DFT results

Compound, Symmetry, Method, Energy of formation [eV/atom]
Sc4As3S, Cmmm, PET-MAD-S 1.6 (machine-learned potential), -1.75